An F atom (bonded to W, and to Ga of the surface) of intact adsorbed WF6 on pristine surface of amorphous InGaZnO4 (coverage 0.86 per nm²) was studied in PBEsol ΔSCF on r2SCAN+rVV10 geometries (remark: its lab check passed, but had no case like this; one small patch, and a learned potential made the glass; partly dissociated, with a bond stretched by over 18%; a bond of the surface opens), where its EB(F 1s) (adsorbate-free surface E_vac = 0, calibrated to one experimental line) equals 691.47 eV.
Within r2SCAN meta-GGA, the (10-13) twin boundary in WC-type WC (remark: not checked against measurements) is found to have a work of separation of the interface of 6.61 J/m^2.